Computed values

crystal	symmetry	system	functional	remark	result
m-HfO2	-	Sc-on-Hf substitution neighboring a Mg-on-Hf substitution (Sc_Hf–Mg_Hf), charge 0, spin 1/2, about C1 symmetry, nucleus: Hf with 7 O at 2.05 to 2.31 Å, 3.12 Å from the atom with the most spin	r²SCAN on HSE06 geometries	-	net spin on the atom (in its Voronoi cell) -0.006 electrons
monoclinic ZrO2	P21/c	vacant O site neighboring a Ca-on-Zr substitution (Va_O–Ca_Zr), charge 0, on the O site with 3 Zr at 2.05 to 2.16 Å, atom: Zr with 6 O at 2.03 to 2.16 Å, 2.3 Å from the defect	r2SCAN	-	Bader charge of Zr (ground state) 2.62 e; change in the Bader charge of Zr (from the perfect crystal) -0.04 e
4H-SiC	-	K-on-Si substitution (K_Si), 4H polytype, quasi-cubic (k) Si site, charge +1, 2 unpaired electrons, no free-carrier scattering, 1e20 defects/cm³, averaged over directions	HSE06 (partly with r²SCAN force constants) + T-matrix and Boltzmann transport	the same calculation in r2SCAN missed its lab check on dopants that give free carriers; the defect's scattering is probably a little low; leaves out scattering by the defect's spin or reorientation; from a small supercell, whose images affect the defect strongly	lattice thermal conductivity at 200 K 261 W/(m K); lattice thermal conductivity at 400 K 128 W/(m K); lattice thermal conductivity at 600 K 90.3 W/(m K)
amorphous oxide with a metal composition of In:Ga:Zn = 1:4:1	-	O atom (bonded to 3 Ga and 1 Zn; 2.79 Å from the defect) at an O vacancy holding one H (charge +1; as H on metal; the missing O was bonded to 1 In, 1 Ga and 1 Zn; nearest metals Ga at 2.1 Å, Zn at 2.1 Å, In at 2.7 Å, Ga at 2.7 Å and Zn at 3.1 Å)	LAK on r²SCAN geometries	such values missed their lab check; a learned potential made the glass; the sign means little, as η is near 1	quadrupole coupling C_Q of ¹⁷O -1.89 MHz
TMCS adsorbed on a bare TaC(100) surface	-	coverage 0.78 per nm², intact	vdW-DF2	at best metastable, as a reacted form is lower in r2SCAN+rVV10	shortest bond from adsorbate Cl to surface Ta 3.08 Å
6-layer stack of H-MoTe2 in AbA BcB CaC AbA BcB CaC stacking	-	sites lettered from the bottom, anions in capitals	rev-vdW-DF2	not checked against measurements; sensitive to the choice of valence shells	interlayer binding energy (per interface) 22.86 meV/Å²
B_Si + H near the HfO2/Si(001) interface	-	3.1 Å into the Si from interface 1, the upper (001) face of Si against HfO2	HISS	one site in one model; shallow levels aren't counted; the passivant doesn't stay bonded at the defect; its depth differs with its charge	stable charge across the gap of Si 0.00 e
transition state of the gas-phase ligand exchange Ni(CH2CHCH2)Cp + BCl3 → NiCpCl + BCl2CH2CHCH2	-	singlet path, step 1 of 2	ωB97X-D3(BJ)	spin-contaminated	magnitude of the imaginary frequency 153 cm-1; total Hirshfeld charge on the first reactant's atoms 0.54 e; magnitude of the net spin population on the first reactant's atoms 0.01
reaction Ru(dmpd)2* → Ru(CH3C(CH)CHC(CH2)CH3)(dmpd)* + H* on Ru(0001) precovered with 7.5 O per nm²	-	1.59 nm² cell, dmpd: 2,4-dimethylpentadienyl	harmonic transition-state theory on optB88-vdW//rev-vdW-DF2	the same calculation in rev-vdW-DF2 missed its lab check on clean surfaces' barriers; may be too fast, as any rise to the separated fragments isn't counted	log10 of the forward rate constant in s⁻¹ (200 °C) 10.3; log10 of the forward rate constant in s⁻¹ (300 °C) 10.9; log10 of the forward rate constant in s⁻¹ (400 °C) 11.3
H substituting for one Co atom in the outermost layer of the ferromagnetic Co(0001) surface	-	H sits at the side of the vacancy, whose formation is included	RPBE on rescaled rev-vdW-DF2 geometries	the same calculation in rev-vdW-DF2 missed its lab check on pure metals; metastable, as the impurity lies lower away from the site	substitution energy (H taken from gaseous ½ H2, Co returned to ferromagnetic solid Co) 0.99 eV; segregation energy (from the like site 4.0 Å deep, negative if this site is favored) -0.86 eV
amorphous oxide with a metal composition of In:Ga:Zn = 1:3:6	-	O atom (bonded to 1 In, 1 Ga and 2 Zn at 1.87 to 2.15 Å), defect-free, quenched sample 8	r²SCAN with semicore states	such values missed their lab check; a learned potential made the glass	quadrupole coupling C_Q of ¹⁷O 2.57 MHz
Zr monomer at an A step (square microfacet) on Ni(111)	-	-	transition-state theory on r²SCAN+rVV10 with RPBE's prefactor	this method missed its lab check on barriers	rate per path of hopping along the step's foot (25 °C) 6.8e+09 s⁻¹; rate per path of hopping along the step's foot (100 °C) 2.2e+10 s⁻¹; rate per path of hopping along the step's foot (250 °C) 8.4e+10 s⁻¹
Ti(N(CH3)2)4* → Ti(N(CH3)2)3* + N(CH3)2* on Si-terminated C54-TiSi2(111) with 13.2 H nm⁻² preadsorbed	-	1.82 nm² cell	RPBE//rev-vdW-DF2	the surface itself rearranges; the layer rearranges into a lower form than its reference; the layer has a lower arrangement that the search missed; counts from the reactant's rearranged layer; the top may be too high, as its layer is in a higher form than the reactant's; the search may have missed a lower arrangement of the layer; may include a further rebuilding of the surface; the reactant is unbound in this method, so this means little	activation barrier from the adsorbed reactant 2.44 eV
Pr-doped polar orthorhombic Hf0.5Zr0.5O2 (Pca2₁) with Pr on 6.25% of cation sites and charge-compensating vacancies on 1.56% of O sites	-	stress-free, one quasi-random Hf15Zr15Pr2O63 cell	r2SCAN	not checked against measurements; 4f levels left out	computed band gap (counting any defect levels) 3.90 eV
amorphous oxide with a metal composition of In:Ga:Zn = 5:1:6	-	O atom (bonded to 3 In and 1 Ga at 2.09 to 2.23 Å), defect-free, quenched sample 6	r²SCAN with semicore states	such values missed their lab check; a learned potential made the glass	quadrupole coupling C_Q of ¹⁷O -2.08 MHz
reaction In(CH3)3(g) + Si2Cl6(g) → In(SiCl3)(CH3)2(g) + SiCl3CH3(g)	-	-	ωB97X-D3(BJ)	-	In-C distance (reacting bond in the first reactant) 2.15 Å; In-C Mayer bond order (reacting bond in the first reactant) 1.03; Hirshfeld charge on the In in the first reactant 0.60 e; Si-Si distance (reacting bond in the second reactant) 2.31 Å; Si-Si Mayer bond order (reacting bond in the second reactant) 0.90; Hirshfeld charge on the Si at the reaction site in the second reactant 0.24 e